## amorphous Si3N4 surface with 4.3 NH2 nm⁻² and 4.3 NH nm⁻², reaction N-H* + MoO2Cl2 → N-MoO2Cl* + HCl at a full inhibitor layer of pivalic acid (bound by tBuCOOH + NH2* → C5H9O2* + NH3; 3.4 per nm²), in-plane cell area 1.16 nm², pressure of the gas 10 Pa
transition-state theory on rev-vdW-DF2//r2SCAN+rVV10 results
remark: not checked against measurements; from a constrained structure, not a true saddle; its edge-sharing tetrahedra may be unusually reactive; one patch of a glass that a learned potential made; the slab has a lower form; with estimated vibrations
log10 of the rate constant of the reaction from the adsorbed state in s⁻¹ (400 °C): -13.9

## amorphous SiO2 surface bearing 4.1 OH groups per nm², reaction O-H* + TaCl5 → O-TaCl4* + HCl at a full inhibitor layer of (dimethylamino)trimethylsilane (bound by SiMe3(NMe2) + H* → SiC3H9* + C2H7N; 2.8 per nm²), in-plane cell area 1.45 nm², pressure of the gas 10 Pa
transition-state theory on HSE06-D3(BJ)//r2SCAN+rVV10 results
remark: not checked against measurements; one patch of a glass that a learned potential made; the slab has a lower form; with estimated vibrations
log10 of the rate constant of the reaction from the adsorbed state in s⁻¹ (400 °C): -2.3

## amorphous HfO2 surface bearing 6.7 OH groups per nm², reaction Ru(PhEt)(Et-chd) → Ru(PhEt)* + Et-chd (Ru(PhEt)(Et-chd) = (1-ethyl-1,4-cyclohexadiene)(ethylbenzene)ruthenium), in-plane cell area 1.19 nm², pressure of the gas 10 Pa
transition-state theory on optB88-vdW//r2SCAN+rVV10 results
remark: r2SCAN+rVV10 missed its lab check on sticking probabilities; a higher saddle may lie on the way; a lower path may exist; a structure isn't fully relaxed; crowded by its periodic images; one patch of a glass that a learned potential made; the saddle may be that of another motion; with estimated vibrations
log10 of the rate constant of the reaction from the adsorbed state in s⁻¹ (250 °C): -11.8

## Ru(0001) (clean surface), reaction [C5H14NSi]* + Ru(dmpd)2 → dmpd* + [C5H14NSi]Ru(dmpd)* (Ru(dmpd)2 = bis(2,4-dimethylpentadienyl)ruthenium) at a full inhibitor layer of (dimethylamino)trimethylsilane (bound by SiMe3(NMe2) → SiC5H14N* + ½ H2; 1.9 per nm²), in-plane cell area 1.57 nm², pressure of the gas 10 Pa
transition-state theory on optB88-vdW//r2SCAN+rVV10 results
remark: not checked against measurements; from a constrained structure, not a true saddle; with estimated vibrations
log10 of the rate constant of the reaction from the adsorbed state in s⁻¹ (250 °C): -17.9

## W(110) (clean surface), reaction MoOCl4 → MoOCl3* + Cl* at a full inhibitor layer of ethanol (bound by EtOH → C2H5O* + ½ H2; 6.7 per nm²), in-plane cell area 1.48 nm², pressure of the gas 10 Pa
transition-state theory on rev-vdW-DF2//r2SCAN+rVV10 results
remark: not checked against measurements; each molecule is taken to wait as the bound ion; from a constrained structure, not a true saddle; the adsorbed precursor is ionized, so this holds only at about one per cell; the top may be a constrained point on the way into the layer; with estimated vibrations
log10 of the rate constant of the reaction from the adsorbed state in s⁻¹ (400 °C): -3.4

## bare TiN(100) surface, reaction RuO4 → RuO3* + O* at a full inhibitor layer of HCOOH (bound by HCOOH → CHO2* + ½ H2; 5.6 per nm²), in-plane cell area 1.78 nm², pressure of the gas 10 Pa
transition-state theory on rev-vdW-DF2//r2SCAN+rVV10 results
remark: not checked against measurements; its electronic state is in doubt; the adsorbed precursor is ionized, so this holds only at about one per cell; with estimated vibrations
log10 of the rate constant of the reaction from the adsorbed state in s⁻¹ (250 °C): 1.4

## pristine amorphous Al2O3, reaction [C4H12NSi]* + MoCl5 → Cl* + [C4H12NSi]MoCl4* at a full inhibitor layer of (dimethylamino)trimethylsilane (bound by SiMe3(NMe2) → SiC4H12N* + CH3*; 0.9 per nm²), in-plane cell area 1.11 nm², pressure of the gas 10 Pa
transition-state theory on optB88-vdW//r2SCAN+rVV10 results
remark: not checked against measurements; from a constrained structure, not a true saddle; one patch of a glass that a learned potential made; the true top may be higher; with estimated vibrations
log10 of the rate constant of the reaction from the adsorbed state in s⁻¹ (400 °C): -0.2

## amorphous Ta2O5 with 4.7 OH per nm², reaction HfCp2Cl2 → Hf(C5H5)2Cl* + Cl* (HfCp2Cl2 = dichlorobis(cyclopentadienyl)hafnium), 1.27 nm² cell, gas at 10 Pa
transition-state theory on rev-vdW-DF2//r2SCAN+rVV10 results
remark: this method missed its lab check on sticking probabilities; one patch of a glass that a learned potential made; the slab has a lower form
log10 of the rate constant of the reaction from the adsorbed state in s⁻¹ (250 °C): 7.1

## amorphous WO3 with 4.1 OH/nm² (model of the native oxide on W), reaction O-[C3H9Si]* + HfCl4 → O-HfCl3* + [C3H9Si]Cl at a full inhibitor layer of (dimethylamino)trimethylsilane (bound by SiMe3(NMe2) + H* → SiC3H9* + C2H7N; 2.7 per nm²), less one molecule per cell,, in-plane cell area 1.46 nm², pressure of the gas 10 Pa
transition-state theory on rev-vdW-DF2//r2SCAN+rVV10 results
remark: not checked against measurements; one patch of a glass that a learned potential made; with estimated vibrations
log10 of the rate constant of the reaction from the adsorbed state in s⁻¹ (250 °C): -6.5

## Mo(110) (clean surface), reaction Mo(NMe2)4 → C8H23MoN4* + H* (by C-H scission; Mo(NMe2)4 = tetrakis(dimethylamido)molybdenum) at a full inhibitor layer of aniline (bound by aniline → C6H6N* + ½ H2; 2.6 per nm²), in-plane cell area 1.54 nm², pressure of the gas 10 Pa
transition-state theory on rev-vdW-DF2//r2SCAN+rVV10 results
remark: not checked against measurements; an unconfirmed saddle; the inhibitors move aside, over an unknown barrier; with estimated vibrations
log10 of the rate constant of the reaction from the adsorbed state in s⁻¹ (250 °C): -8.2

## amorphous MoO3, OH coverage 4.1 nm⁻² (native MoOx model), reaction OH* + BuSH → SBu* + H2O (BuSH = butanethiol), in-plane cell area 1.46 nm², pressure of the gas 10 Pa
transition-state theory on HSE06-D3(BJ)//r2SCAN+rVV10 results
remark: r2SCAN+rVV10 missed its lab check on sticking probabilities; one patch of a glass that a learned potential made; with estimated vibrations
log10 of the rate constant of the reaction from the adsorbed state in s⁻¹ (250 °C): 5.5

## Cu(111) (clean surface), reaction Hf(NEtMe)4 → Hf(NEtMe)3* + NEtMe* (Hf(NEtMe)4 = tetrakis(ethylmethylamido)hafnium) at a full inhibitor layer of pyridine (bound by pyridine → C5H4N* + ½ H2; 4.7 per nm²), less one molecule per cell,, in-plane cell area 1.48 nm², pressure of the gas 10 Pa
transition-state theory on rev-vdW-DF2//r2SCAN+rVV10 results
remark: not checked against measurements; from a constrained structure, not a true saddle; with estimated vibrations
log10 of the rate constant of the reaction from the adsorbed state in s⁻¹ (250 °C): -19.5